an O vacancy near the interface of Al2O3 on Al0.25Ga0.75N(0001), 2.7 Å into the amorphous Al2O3 from interface 1, the Ga face, (0001), of Al0.25Ga0.75N against Al2O3, at a site bonded to 4 Al | hybrid DFT (HSE06) (remark: one site in one model) | total spin magnetisation in charge state +1 1 Bohr magnetons | shortest Al–Al internuclear distance across the vacancy with defect charge q = +1 2.61 angstrom | max. Hirshfeld spin per atom (Al, q = +1) 0.22 Bohr magnetons
TiSi2-type TiGe₂, cell axes in order of increasing length a, b, c | RPBE (remark: not checked against measurements) | ρ₀λ product along a (constant mean free path approximation) 13.0 ×10⁻¹⁶ Ω m² | ρλ along the b axis at constant λ 15.1 ×10⁻¹⁶ Ω m² | (ρ₀λ)_c, constant mean free path 15.6 ×10⁻¹⁶ Ω m² | (ρ₀λ)_avg, average over transport directions, constant mean free path 14.5 ×10⁻¹⁶ Ω m²
monoclinic HfO₂ (space group P2₁/c, No. 14), Ir atom occupying a Hf lattice site (Ir_Hf), spin magnetic moments of 3 and 2 μB in charge states +2 and +1, respectively, metastable in charge state +1 | DD-r2SCAN (remark: the spin is unsure; such values missed their lab check) | ΔE_rel at q = +2, initial geometry q = +1 0.82 eV | electron–phonon coupling strength (Huang–Rhys factor) in charge state +2, from the geometry of charge state +1 18 | effective phonon energy ħΩ in charge state +2, along the +2/+1 configuration coordinate 36 meV | ΔE_rel at q = +1, initial geometry q = +2 0.89 eV | electron–phonon coupling strength (Huang–Rhys factor) in charge state +1, from the geometry of charge state +2 20 | effective phonon energy ħΩ in charge state +1, along the +2/+1 configuration coordinate 35 meV
a-TiO₂ with a surface OH coverage of 4.1 per nm², reaction RuCpEt(CO)2 → Ru(C5H5)Et(CO)* + CO (RuCpEt(CO)2 = dicarbonyl(cyclopentadienyl)(ethyl)ruthenium), lateral cell area 1.46 nm², under 10 Pa of gas | transition-state theory on r2SCAN+rVV10 (remark: this method missed its lab check on sticking probabilities; one patch of a glass that a learned potential made; with estimated vibrations) | log10 of the site-normalized net reaction rate in s⁻¹ at 150 °C, with competing channels neglected -16.0 | log10 of the site-normalized net reaction rate in s⁻¹ at 250 °C, with competing channels neglected -13.3 | log10 of the site-normalized net reaction rate in s⁻¹ at 350 °C, with competing channels neglected -11.4 | log10 of the site-normalized net reaction rate in s⁻¹ at 450 °C, with competing channels neglected -10.0